Computed values

[r2SCAN with spin-orbit coupling, by independent particles and with the shift to HSE06's gap, at 589 nm] LiIO3 in P63, on the r2SCAN structure: refractive index = 1.97, birefringence = 0.231; vs experiment: refractive index 1.883 (hexagonal, at 633 nm), size of the birefringence 0.15 (α, single crystal, approximate, no - ne)
[revPBE] alpha-NbO₂ in I4₁/a (remark: of the electrons alone, at long wavelengths): refractive index = 3.46, birefringence = 0.206